Computed values

amorphous InGaZnO4, Ga atom (bonded to 4 O at 1.81 to 1.91 Å), defect-free, quenched sample 1 / r²SCAN with semicore states (remark: such values missed their lab check; a learned potential made the glass) / C_Q (e²qQ/h) of ⁷¹Ga: 13.9 MHz
interstitial H at the Σ7 (321)[-111] symmetric tilt grain boundary in CsCl-type RuAl, 1.0 at/nm² of solute / r²SCAN + Landauer transport (remark: this method missed its lab check on pure metals' clean boundaries; may not be converged) / segregation-induced change in GB specific resistance: 0.14 fΩ m² / areal resistance: 1.26 fΩ m² / mean electron reflectivity: 63.3 % / G/A (Landauer): 0.5021 ×10¹⁵ S/m²